DFT results

With r2SCAN+rVV10, we obtain for C$_{15}$HClF$_{10}$N$_2$O$_2$ [Cmc2$_1$, no. 36] a n(N 2p) per atom summed over filled states of 3.1, a N 2p-band center vs. VBM (occupied states) of -5.29 eV, a n(Cl 3p) per atom summed over filled states of 5.1, a Cl 3p-band center vs. VBM (occupied states) of -2.02 eV, a n(F 2p) per atom summed over filled states of 5.2 and a F 2p-band center vs. VBM (occupied states) of -5.90 eV.
Calculations on CoCeRbO$_4$ [P2$_1$/m, no. 11] with r2SCAN+U yield a formation energy per atom of -2.3 eV atom⁻¹.
Calculations on Au$_4$Ag$_2$Sr$_3$ [C2/m, no. 12] with DFT-r2SCAN yield a maximum ρλ over the transport axes of 33.4 ×10⁻¹⁶ Ω m².
With r2SCAN+rVV10, we obtain for AuCs$_2$Br$_5$ [I4mm, no. 107] a Bader volume averaged over Cs sites of 38.0 Å3, a Bader volume averaged over Au sites of 22.3 Å3 and a Bader volume averaged over Br sites of 36.3 Å3.
With DFT-r2SCAN, we obtain for Sc3Pt4Al7 [C2/m] an average partial charge on scandium by Bader partitioning of 1.63 e, an average partial charge on platinum by Bader partitioning of -3.77 e and an average partial charge on aluminum by Bader partitioning of 1.46 e.
Calculations on ZnPtY$_2$ [P2$_1$/m, no. 11] with DFT-r2SCAN yield an electric field gradient V$_{zz}$ at Zn of 6.44 ×10²¹ V/m², a η$_Q$(Zn) of 0.03, a magnitude of C$_Q$(Zn) of 19.0 MHz and a highest NQR transition frequency for Zn of 5.70 MHz.
Calculations on CrOF3 [P41] with r2SCAN+U yield an effective mass of electrons of 9.90 mₑ.
With DFT-r2SCAN, we obtain for La8AuAl2 [C2/m] an Im ε$_{inter}$ at ħω = 0.5 eV of 97, an Im ε$_{inter}$ at ħω = 0.75 eV of 62, an Im ε$_{inter}$ at ħω = 1 eV of 45, an Im ε$_{inter}$ at ħω = 1.25 eV of 39, an Im ε$_{inter}$ at ħω = 1.5 eV of 35 and an Im ε$_{inter}$ at ħω = 2 eV of 24.